the dissociation of adsorbed N2H4 into adsorbed NH2NH and H on NH-precovered Ir(111) (7.8 NH per nm²) (cell cross-section 1.03 nm^2) was studied in r²SCAN+rVV10//rev-vdW-DF2 (remark: not checked against measurements; the layer rearranges into a higher form than its reference, and a lower one may exist), where its energy change of the surface reaction, each species adsorbed on its own equals -0.14 eV.
1,2,4-triazole adsorbed on methyl-functionalized amorphous SiO2 (model of SiOCH) with 2.8 Si-CH3/nm² and 1.4 OH/nm² (simulation cell cross-section 1.45 nm²) was studied in rev-vdW-DF2//r²SCAN+rVV10 (remark: not checked against measurements; one patch of a glass that a learned potential made; the slab may have a lower form), where its non-dissociative adsorption energy (negative if bound) equals -0.95 eV.